DFT results

When In3S4 in R-3m, rhombohedral is calculated with linear response in PBEsol, the electron-phonon coupling strength is 0.55.
We ran linear response in r²SCAN on Ti2CO in R-3m, rhombohedral (spin-orbit: if heavy) and found that its electron-phonon coupling strength is 0.44.
When V4CP3 in P63/mmc (spin-orbit: if heavy) is calculated with linear response in r²SCAN, the electron-phonon coupling strength is 0.25.
When Sc2ZrTiN4 in R-3m, rhombohedral is calculated with linear response in r²SCAN, the electron-phonon coupling strength is 0.51.
When Li4RhH5 in I4/m is calculated with linear response in PBEsol, the electron-phonon coupling strength is 0.53.
We ran linear response in PBEsol on ordered YSe0.75S0.25 in I4/mmm, tetragonal and found that its electron-phonon coupling strength is 0.73.
When Zr5C4N in R-3m, rhombohedral is calculated with linear response in r²SCAN, the electron-phonon coupling strength is 0.37.
When SrBi3 in Pm-3m, cubic is calculated with linear response in r²SCAN, the electron-phonon coupling strength is 1.38.
When Sc2Hf4C7 in I4/mmm, tetragonal is calculated with linear response in r²SCAN, the electron-phonon coupling strength is 0.37.
When beta-niobium subcarbide is calculated with linear response in r²SCAN, the electron-phonon coupling strength is 0.33.
We ran linear response in r²SCAN on Nb4C3S2 in P-3m1 (spin-orbit: if heavy) and found that its electron-phonon coupling strength is 0.32.
When Ni3C in R-3c is calculated with linear response in r²SCAN, the electron-phonon coupling strength is 0.36.
When BiTh3Te2 in P-3m1 is calculated with linear response in PBEsol, the electron-phonon coupling strength is 0.18.
We ran linear response in r²SCAN on Nb4C2NCl2 in P-3m1, trigonal (spin-orbit: if heavy) and found that its electron-phonon coupling strength is 1.15.
We ran linear response in PBEsol on MgCu3H in Pm-3m, cubic and found that its electron-phonon coupling strength is 0.84.
When ZrMoGe in Cmce, orthorhombic is calculated with linear response in r²SCAN, the electron-phonon coupling strength is 0.79.
We ran linear response in r²SCAN on HoRuB2 in Pnma and found that its electron-phonon coupling strength is 1.18.
When beryllium diboride in P63mc, hexagonal is calculated with linear response in r²SCAN, the electron-phonon coupling strength is 0.39.
When BaRuGe3 in I4mm, tetragonal (spin-orbit: if heavy) is calculated with linear response in r²SCAN, the electron-phonon coupling strength is 0.65.
We ran linear response in r²SCAN on LiSc2O3 in C2/m (spin-orbit: if heavy) and found that its electron-phonon coupling strength is 0.80.
When TiTc3 in Fm-3m, cubic (spin-orbit: if heavy) is calculated with linear response in r²SCAN, the electron-phonon coupling strength is 0.94.
When CaAl3 in P63/mmc (spin-orbit: if heavy) is calculated with linear response in r²SCAN, the electron-phonon coupling strength is 0.52.
We ran linear response in r²SCAN on NaZn9Ga2 in I41/amd and found that its electron-phonon coupling strength is 0.50.
When YZn10Al2 in Fmmm is calculated with linear response in r²SCAN, the electron-phonon coupling strength is 0.40.
When Ti4ZnB6 in Cmmm, orthorhombic is calculated with linear response in PBEsol, the electron-phonon coupling strength is 0.19.
When calcium diboride in P6/mmm, hexagonal is calculated with linear response in r²SCAN, the electron-phonon coupling strength is 1.15.
We ran linear response in r²SCAN on Ta2V3Ge in Cmcm, orthorhombic and found that its electron-phonon coupling strength is 0.75.
When ScPtAl2 in Cmcm, orthorhombic is calculated with linear response in r²SCAN, the electron-phonon coupling strength is 0.32.
We ran linear response in r²SCAN on Ti5ZnB4N in Pmmm, orthorhombic and found that its electron-phonon coupling strength is 0.31.
We ran linear response in r²SCAN on YSc2Zr2N5 in R-3m, rhombohedral (spin-orbit: if heavy) and found that its electron-phonon coupling strength is 0.42.
When Li3Mo2N4 in R-3m, rhombohedral (spin-orbit: if heavy) is calculated with linear response in r²SCAN, the electron-phonon coupling strength is 0.44.
We ran linear response in r²SCAN on ScAl4Ti5N10 in P3m1 (spin-orbit: if heavy) and found that its electron-phonon coupling strength is 0.73.